Calculated properties

triclinic Sr$_{2}$Pb$_{6}$La$_{4}$V$_{5}$S$_{22}$ in P$\bar{1}$, no. 2, element: S by DFT-r2SCAN -> average screening contribution to the S 2p3/2 shift 0.25 eV